Compound & Space group & Case & Functional & Calculated band gap [eV] \\
\hline
Pb5SO8 & P21/c & +2% biaxial strain in the (001) plane, other dimensions held & HSE06 & 3.39 \\